Calculated properties

HSE06 predicts that vanadium on the Ir site in A15 IrNb$_{3}$ (1 in 8) (remark: doubtful) has a substitution energy of 2.08 eV.

SCAN+rVV10 gives the $\mathrm{P_{As}}$ defect in SC16 GaAs (Pa-3) (1 in 16) (remark: doubtful: it includes the strain energy of another functional's geometry) a substitution energy of -0.08 eV.

PET-OMat-S (machine-learned potential) predicts that the $\mathrm{Pt_{Pd}}$ defect (site 2 of 4) in Zn$_{2}$Pd$_{9}$W (P4/mmm) (1 in 36) has a substitution energy of -0.05 eV.

HSE06 gives Au substituting for Zn (site 2 of 2) in Zn3Ta2O8 (C2/c) (1 in 6) a substitution energy of 5.16 eV.

HSE06 predicts that the $\mathrm{Ga_{Si}}$ defect in Ti$_{2}$CSi MAX phase (1 in 8) (remark: doubtful: it includes the strain energy of another functional's geometry) has a substitution energy of 0.08 eV.

r²SCAN gives Au substituting for Ir in YTiNbIr2 (I-4m2) (1 in 10) a substitution energy of 1.40 eV.

PBEsol predicts that the $\mathrm{Pb_{Hf}}$ defect in zircon-type HfSiO$_{4}$ (1 in 6) has a substitution energy of 8.80 eV.

vdW-DF2 gives the $\mathrm{Sc_{Ta}}$ defect in MoW$_{2}$Ta (P4/mmm) (1 in 8) (remark: doubtful: it includes the strain energy of another functional's geometry) a substitution energy of 0.71 eV.